DFT results

Q: What does r2SCAN+rVV10 give for CsSrYBr6 (P-31c)?
A: The CBM effective mass is 9.70 m0.

Task: estimate the DFT-r2SCAN result for Y$_{2}$Pd$_{2}$Pt$_{4}$P (I4/mmm).
Answer: absorption cross section per unit volume of a small sphere in water from 400 to 700 nm 18 μm²/μm³ and absorption cross section per unit volume of a small sphere in water from 700 to 1350 nm 7.2 μm²/μm³

Q: What does DFT-r2SCAN give for TiCo$_{2}$Rh (P4/mmm)?
A: The elastic shear modulus is 76.3 GPa, the Young's modulus is 203 GPa, the lateral contraction ratio ν is 0.33, the mass per unit volume is 8.77 g/cm³, the bulk modulus (K) is 192 GPa and the universal anisotropy index A^U is 3.1.

Q: What does DFT-HSE06 give for CaGa$_{2}$Cl$_{8}$ (C2/m)?
A: The calculated band gap is 5.63 eV.

Q: What does DFT-r2SCAN give for La$_{8}$Zn$_{2}$Ga (C2/m)?
A: The absorption cross section per unit volume of a small sphere in water from 400 to 700 nm is 15 μm²/μm³ and the absorption cross section per unit volume of a small sphere in water from 700 to 1350 nm is 3.8 μm²/μm³.

Task: estimate the DFT-r2SCAN result for 121Sb Mössbauer spectroscopy of Sc$_{6}$C$_{2}$Sb$_{3}$ (I4/mmm).
Answer: ⟨δ⟩ relative to InSb 1.69 mm/s

Q: What does DFT-r2SCAN give for BiCoSe$_{2}$ (R-3m)?
A: The selenium 4p occupation number per atom is 4.4 and the occupied Se 4p band center relative to the Fermi level is -3.64 eV.

Task: estimate the DFT-r2SCAN result for Mg$_{3}$Pt$_{12}$Sb (P4/mmm).
Answer: elastic constant C$_{11}$ 285 GPa, elastic constant C$_{12}$ 179 GPa, elastic constant C$_{13}$ 167 GPa, elastic constant C$_{33}$ 280 GPa, elastic constant C$_{44}$ 82.5 GPa and elastic constant C$_{66}$ 108 GPa